crystal, case, functional, remark, off-normal tilt of the molecular chains [deg]
bare Pt(111), "ordered monolayer of the phosphonic acid C18H39O3P (R-PO(OH)2 → RPO3* + H2, R = octadecyl), 5 molecules per nm², 1 per cell", rev-vdW-DF2, this kind of calculation missed its lab check; such tilts were far too large, 32
uncoated rutile-phase SnO2(110), "ordered monolayer of the carboxylic acid C12H24O3 (R-COOH → RCOO* + H*, R = 11-hydroxyundecyl, H* on a surface anion), packing density 2.33 molecules/nm², 1 per supercell", rev-vdW-DF2, this kind of calculation missed its lab check; sensitive to the slab's thickness; such tilts were far too large, 67
clean NiAl(110) surface, "ordered monolayer of the amine C8H19N (R-NH2 → RNH2*, R = octyl), packing density 4.33 molecules/nm², 1 per supercell", rev-vdW-DF2, this kind of calculation missed its lab check; such tilts were far too large, 34
clean copper (100) surface, "ordered monolayer of the phosphonic acid C6H2F5O3P (R-PO(OH)2 → RPO3H* + ½ H2, R = pentafluorophenyl), packing density 2.63 molecules/nm², 1 per supercell", rev-vdW-DF2, this kind of calculation missed its lab check; such tilts were far too large, 16
clean nickel (111) surface, "ordered monolayer of the thiol C11H22S (R-SH → RS* + ½ H2, R = undec-10-enyl), packing density 3.85 molecules/nm², 1 per supercell", rev-vdW-DF2, this kind of calculation missed its lab check; such tilts were far too large, 51
clean TiN(100) surface, "ordered monolayer of the thiol C7H8S (R-SH → RS* + ½ H2, R = benzyl), packing density 3.74 molecules/nm², 1 per supercell", rev-vdW-DF2, this kind of calculation missed its lab check; such tilts were far too large, 48